{"formula": "MoRu10Co", "sg": "R-3", "xc": "DFT-HSE06", "mean density of states in a window of roughly ±0.4 eV centred on EF [states/eV per atom]": 0.807}
{"formula": "Nb1 O5 W1", "sg": "P4/nmm", "xc": "MS0", "mean density of states in a window of roughly ±0.4 eV centred on EF [states/eV per atom]": 0.297}
{"formula": "As1 Ti3", "sg": "I-4", "xc": "DFT-HSE06", "mean density of states in a window of roughly ±0.4 eV centred on EF [states/eV per atom]": 0.477}
{"formula": "Al2 Co1 Cu1 Ni1", "sg": "P3m1", "xc": "DFT (LDA)", "mean density of states in a window of roughly ±0.4 eV centred on EF [states/eV per atom]": 0.593}
{"formula": "Mo6 Ta1 W5", "sg": "Immm", "xc": "rMS-RPBEl", "mean density of states in a window of roughly ±0.4 eV centred on EF [states/eV per atom]": 0.476}
{"formula": "Ba8 Ir1 O2", "sg": "P-1", "case": "neutral interstitial C, 33-atom host supercell", "xc": "optB88-vdW", "mean density of states in a window of roughly ±0.4 eV centred on EF [states/eV per atom]": 0.804}
{"formula": "hexagonal GdH3", "sg": "P-3c1", "case": "neutral vacant H site (12-fold site), 24-atom host supercell", "xc": "PBEsol+SOC", "mean density of states in a window of roughly ±0.4 eV centred on EF [states/eV per atom]": 0.268, "M_tot per cell [μB]": 42.51, "highest spin magnetic moment among all atomic sites [μB]": 6.833, "maximum absolute local orbital moment [μB]": 0.016}
{"formula": "Ca2Rh4InSb3", "sg": "P-4m2", "case": "neutral Rh vacancy (site 2 of 3), 30-atom cell", "xc": "HSEsol", "mean density of states in a window of roughly ±0.4 eV centred on EF [states/eV per atom]": 0.457}
{"formula": "Al8 Si1", "sg": "I4/mmm", "case": "Tl-on-Al substitution (next to 10 Al and 2 Si), 1 out of 64", "xc": "DFT (LDA)", "mean density of states in a window of roughly ±0.4 eV centred on EF [states/eV per atom]": 0.401}
{"formula": "Ca1 La2 Zn1", "sg": "P4/mmm", "case": "neutral vacant Zn site, 32-atom host supercell", "xc": "DFT-PBEsol", "mean density of states in a window of roughly ±0.4 eV centred on EF [states/eV per atom]": 1.288}
{"formula": "Al3 Cu2 Hf3 Rh1", "sg": "P31m", "case": "Ag-on-Rh substitution, 1 out of 6", "xc": "DFT-PBEsol", "mean density of states in a window of roughly ±0.4 eV centred on EF [states/eV per atom]": 0.598}
{"formula": "Nb2 S5 Te3 W2", "sg": "P3m1", "xc": "r2SCAN+D3(BJ)-ATM", "mean density of states in a window of roughly ±0.4 eV centred on EF [states/eV per atom]": 0.451}
{"formula": "Ag4 Zr1", "sg": "C2/m", "xc": "DFT-HSE06", "mean density of states in a window of roughly ±0.4 eV centred on EF [states/eV per atom]": 0.380}
{"formula": "Ti3GaC", "sg": "Pm-3m", "case": "neutral Ga vacancy, 40-atom cell", "xc": "DFT-r2SCAN", "mean density of states in a window of roughly ±0.4 eV centred on EF [states/eV per atom]": 0.669}
{"formula": "Al5 Pd6", "sg": "C2/m", "case": "Cd-on-Pd substitution (13-fold site), 1 out of 18", "xc": "r2SCAN-L", "remark": "doubtful: a label or description may not fit the structure that was computed", "mean density of states in a window of roughly ±0.4 eV centred on EF [states/eV per atom]": 0.385}
{"formula": "Ag4 Ca5 Ga2 La1", "sg": "Cmmm", "case": "dopants close together", "xc": "TM", "mean density of states in a window of roughly ±0.4 eV centred on EF [states/eV per atom]": 0.697}
{"formula": "Ca2 Co1 Ge4 Ru3", "sg": "P-4m2", "case": "Os-on-Ru substitution (site 1 of 3), 1 out of 9", "xc": "rev-vdW-DF2", "mean density of states in a window of roughly ±0.4 eV centred on EF [states/eV per atom]": 0.580}
{"formula": "pyrite-type IrO2", "case": "F-on-O substitution, 1 out of 16", "xc": "DFT-r2SCAN", "mean density of states in a window of roughly ±0.4 eV centred on EF [states/eV per atom]": 0.593}
{"formula": "GdNiAl", "sg": "P-62m", "xc": "DFT-HSE06", "mean density of states in a window of roughly ±0.4 eV centred on EF [states/eV per atom]": 0.523, "electron spin polarization in an energy window around EF [%]": 4.79, "highest spin magnetic moment among all atomic sites [μB]": 7.155}
{"formula": "Al3 Rh2 Ru1", "sg": "P4/mmm", "case": "neutral Rh-on-Ru antisite defect, 24-atom host supercell", "xc": "DFT-PBEsol", "mean density of states in a window of roughly ±0.4 eV centred on EF [states/eV per atom]": 0.246}
{"formula": "Mg6CrNiO8", "sg": "P4/mmm", "xc": "BEEF-vdW", "mean density of states in a window of roughly ±0.4 eV centred on EF [states/eV per atom]": 0.132, "electron spin polarization in an energy window around EF [%]": -29.72, "highest spin magnetic moment among all atomic sites [μB]": 3.326}
{"formula": "Co6 Ir1 Ni1", "sg": "P-6m2", "case": "neutral interstitial H, 24-atom host supercell", "xc": "HSEsol", "remark": "doubtful: the run may have ended in a false, metastable or unconverged electronic or spin state", "mean density of states in a window of roughly ±0.4 eV centred on EF [states/eV per atom]": 0.280, "electron spin polarization in an energy window around EF [%]": -28.90, "M_tot per cell [μB]": 40.08, "highest spin magnetic moment among all atomic sites [μB]": 2.131}
{"formula": "Ga2 Sc1 Zn2", "sg": "I4/mmm", "xc": "GAM", "mean density of states in a window of roughly ±0.4 eV centred on EF [states/eV per atom]": 0.286}
{"formula": "Al4 Cu1", "sg": "I4/mmm", "case": "Ge-on-Al substitution (next to 8 Al and 4 Cu), dopant: Ge, 25%", "xc": "DFT (LDA)", "mean density of states in a window of roughly ±0.4 eV centred on EF [states/eV per atom]": 0.392}
{"formula": "Mg1 Mn2 Pd5", "sg": "I4/mmm", "case": "neutral vacant Pd site (next to 2 Mg, 4 Mn and 6 Pd), 32-atom host supercell", "xc": "DFT-HSE06", "mean density of states in a window of roughly ±0.4 eV centred on EF [states/eV per atom]": 0.229, "M_tot per cell [μB]": 0.088, "highest spin magnetic moment among all atomic sites [μB]": 4.455}
{"formula": "Mo31 Sr1", "sg": "Fm-3m", "xc": "DFT-HSE06", "mean density of states in a window of roughly ±0.4 eV centred on EF [states/eV per atom]": 0.447}
{"formula": "Fe11 Si5", "sg": "Pm-3m", "case": "Au-on-Si substitution (site 2 of 3), 1 out of 10", "xc": "DFT-PBEsol", "mean density of states in a window of roughly ±0.4 eV centred on EF [states/eV per atom]": 0.920, "electron spin polarization in an energy window around EF [%]": 18.47, "M_tot per cell [μB]": 27.82, "highest spin magnetic moment among all atomic sites [μB]": 2.570}
{"formula": "C1 N5 Nb1 W5", "sg": "Pm", "xc": "r2SCAN+SOC", "mean density of states in a window of roughly ±0.4 eV centred on EF [states/eV per atom]": 0.411}
{"formula": "Al2 Ti3 W1", "sg": "P4/mmm", "case": "neutral interstitial He, 24-atom host supercell", "xc": "DFT-HSE06", "mean density of states in a window of roughly ±0.4 eV centred on EF [states/eV per atom]": 0.442}
{"formula": "In1 P1 Sr1", "sg": "P4/nmm", "xc": "DFT-r2SCAN", "mean density of states in a window of roughly ±0.4 eV centred on EF [states/eV per atom]": 0.244, "polycrystalline shear modulus in the Voigt-Reuss-Hill approximation [GPa]": 26.16, "VRH Young's modulus [GPa]": 64.00, "elastic stiffness constant C11 [GPa]": 74.93, "elastic stiffness constant C12 [GPa]": 30.31, "elastic stiffness constant C13 [GPa]": 11.59}
{"formula": "Ge2 Lu1 Sc1", "sg": "Pm", "xc": "DFT-HSE06", "mean density of states in a window of roughly ±0.4 eV centred on EF [states/eV per atom]": 0.374, "polycrystalline shear modulus in the Voigt-Reuss-Hill approximation [GPa]": 62.65, "VRH Young's modulus [GPa]": 153.6, "Poisson's ratio νH in the Hill approximation": 0.226, "aggregate compressional wave velocity VP [km/s]": 4.852, "speed of sound (shear waves, polycrystal) [km/s]": 2.887}
{"formula": "Y5Pt2Ag", "sg": "I4/mcm", "case": "neutral Pt vacancy, 32-atom cell", "xc": "HSEsol", "mean density of states in a window of roughly ±0.4 eV centred on EF [states/eV per atom]": 0.857}